First-principles data

When cleavage on the (110) plane of CuAu (P4/mmm) (L10 structure, cut between atomic planes 1.42 Å apart, with Cu outermost on one side and Au on the other) is calculated with r²SCAN+rVV10 on r²SCAN geometries (remark: not checked against measurements), the relaxed W_sep (1×1 cell, total for the two surfaces) is 3.35 J/m2, the unrelaxed work of separation (both surfaces combined) is 3.57 J/m2 and the ideal cleavage strength (rigid separation, estimated at the opening where the r2SCAN stress peaks) is 19.1 GPa. We ran DFT-r2SCAN on F substituting for N near the interface of Al₂O₃ on GaN(0001) (0.4 Å inside GaN from interface 1, Al₂O₃/GaN on the (0001) Ga face) (remark: one site in one model; a metastable level in HSE06; includes a wider rearrangement of the stack; the same calculation in HSE06 missed its lab check) and found that its (+1/0) charge transition level above the VBM of GaN is 1.25 eV. When Mo-site Cr (CrMo) in Mo₂N (I4₁/amd, no. 141) is calculated with DFT-r2SCAN (remark: not checked against measurements; the host's order may not be its lowest; the perfect host can distort, which makes this less sure; the ideal crystal is unstable in this method; may not be converged with the cell's size), the defect formation energy of dissolved Cr, chemical potentials fixed by bulk Cr and bulk Mo is -0.52 eV. When W at an interstitial site (Wᵢ) in cubic GaAs (charge +3, spin 3/2, about Td symmetry, nucleus: As with 4 Ga at 2.45 to 2.47 Å, 6.33 Å from the atom with the most spin, mean of 24 alike) is calculated with DD-PBE0 on HSE06 geometries (remark: the isotropic part lacks core polarization), the isotropic part of the ⁷⁵As hyperfine interaction is 0.50 MHz and the ⁷⁵As anisotropic hyperfine constant b (A∥ = a + 2b) is 0.43 MHz. When Ti on Hf's site next to interstitial H in HfO2 (Pca21) (charge 0, spin 1/2, about C1 symmetry, nucleus: O with 1 H at 0.97 Å, 1 Ti at 2.15 Å and 2 Hf at 2.25 to 2.29 Å, 2.15 Å from the atom with the most spin) is calculated with DFT-HSE06 (remark: the electron may be partly the host's own), the smallest-magnitude principal value of the ¹⁷O hyperfine tensor is 0.48 MHz, the ¹⁷O A-tensor eigenvalue of intermediate magnitude is 4.15 MHz, the principal component of A(¹⁷O) with the largest absolute value is 4.29 MHz and the core correction A_1c to the ¹⁷O Fermi-contact hyperfine coupling is -0.22 MHz. When antipolar o-HfO₂ (Pbca) with 3.12% of cation sites occupied by Si and 3.12% by Ti (zero pressure, one Hf₃₀SiTiO₆₄ SQS) is calculated with r²SCAN+rVV10, the V/N_cation is 32.52 Å3. When 13.1 F atoms nm⁻² on initially bare Si₀.₅Ge₀.₅(100) with p(2×2) buckled dimers (1.23 nm² slab cell) is calculated with r²SCAN+rVV10 (remark: a rebuilt layer, which a real surface needn't reach; one random arrangement of the alloy), the total number of ruptured back bonds in the cell is 13. When the gas-phase dissociative ionization e⁻ + MnCp(CO)(NH3) → MnCp(NH3)⁺ + CO + 2 e⁻ is calculated with PBE0-D3(BJ)//ωB97X-D3(BJ) (remark: not checked against measurements; a ground state's spin is unsure), the thermodynamic threshold energy at 0 K is 5.73 eV. We ran r²SCAN+rVV10 on the band of the bend of OH bonded to two Al (mixed with the bend of CH bonded to two C and Ru; the highest in wavenumber of 3 such; one mode per cell) at the reacting site after the step Ru(chd)(CO)3 → Ru(chd)(CO)2* + CO (chd = 1,3-cyclohexadiene) on hydroxyl-covered (0001) face of alpha-Al₂O₃ with 15.3 bridged OH groups/nm² (1.4 nm² per periodic cell) (remark: not checked against measurements; the product may have lower forms) and found that its out-of-plane IR intensity per cell is 1.2 km/mol. We ran TASK on Zn substituting for Al near the a-Al₂O₃/a-InGaZnO₄ interface (distance to interface 2 = 4.9 Å, in a-Al₂O₃, O coordination number 5) (remark: one site in one model; shallow levels aren't counted) and found that its equilibrium trap charge state with E_F at E_v of a-InGaZnO₄ is 0.00 e and its q(E_F = E_CBM), a-InGaZnO₄ is -1 e. When Hf-site Co (CoHf) in HfSiO₄ (I4₁/amd, no. 141) (charge -1, spin 2, about C2v symmetry, nucleus: O with 1 Si at 1.63 Å, 1 Co at 2.03 Å and 1 Hf at 2.23 Å, 2.03 Å from the atom with the most spin, mean of 2 alike) is calculated with r²SCAN on HSE06 geometries (remark: the sign means little, as η is near 1), the ¹⁷O quadrupolar coupling constant C_Q is 2.72 MHz. When a freestanding (110) thin film (t = 1.25 nm) of PtAl₂ (Fm3̄m, no. 225) (6-layer slab at 300 K, current in the [11̄0] direction) is calculated with PBEsol on rescaled r²SCAN geometries (remark: not checked against measurements), the width-normalised ballistic conductance for a chemical potential shift of -0.2 eV is 10.1 G₀/nm, the width-normalised ballistic conductance for a chemical potential shift of -0.1 eV is 10.1 G₀/nm, the width-normalised ballistic conductance for a chemical potential shift of +0.1 eV is 10.5 G₀/nm and the width-normalised ballistic conductance for a chemical potential shift of +0.2 eV is 10.9 G₀/nm.